First-principles data

pristine Ru(0001) against a methylated amorphous SiO2 model of SiOCH bearing 2.8 Si-CH3 and 1.4 OH groups per nm², initial uptake of bis(ethylcyclopentadienyl)ruthenium with no inhibitor, precursor gas at 10 Pa; transition-state theory on r2SCAN+rVV10 (no better than guessing on published processes) (remark: this method missed its lab check on sticking probabilities; first steps on ideal surfaces, not a film's selectivity; one patch of a glass that a learned potential made; the limits are for a further step that takes 1 s or no time; the slab may have a lower form; this approach missed its lab check on selectivity; uptake on Ru(0001) may be too high; uptake on SiOCH may be too high); lower limit of log10 of the uptake-rate ratio Ru(0001)/SiOCH at 150 °C: 18.8; log10(uptake rate on Ru(0001) / uptake rate on SiOCH) at 150 °C, upper limit: 22.8